Compound, Symmetry, Case, Functional, Result
LuInSi2O7, "C2/m, monoclinic", randomly mixed alloy, r2SCAN, volume 12 Å³/atom
trigonal V6C5 (0001) surface, -, "terminated by a half layer of C, with 3 V beneath", r2SCAN, work function 5.4 eV
theta-Al2O3, -, interstitial H atom (H_i), r2SCAN, transition level above valence band (+1/-1) 3.46 eV
Ir2La5O12 (100) surface, "C2/m, monoclinic", "terminated by 2 La, with 4 O beneath", r2SCAN, tensile surface stress averaged over directions 0.4 N/m